Calculations on GaN:As (P6_3mc, N_As = 6.1×10²⁰ cm⁻³, substitutional on 1.39% of the N sublattice) (periodic array of neutral dopants, at the undoped r2SCAN lattice, no spin-orbit coupling) with r2SCAN meta-GGA (remark: not checked against measurements) yield a shift of the valence band maximum on doping, referenced to the host atomic cores of 0.053 eV, a spectral weight retained by the valence band edge of 94 %, a VBM weight on As of 8.8 %, a change in CBM energy due to doping, with the host atom cores as reference of 0.035 eV, an unfolded spectral weight of the conduction band minimum of 98 % and a fraction of the conduction band edge state on arsenic of 0.5 %.